Simulation summary

W4SSe7 (P3m1, no. 156), neutral missing selenium atom (site 2 of 7), 36-atom cell, from the pure elements
functional: DFT (r2SCAN)
remark: doubtful: it includes the strain energy of another functional's geometry
E_form: 2.83 eV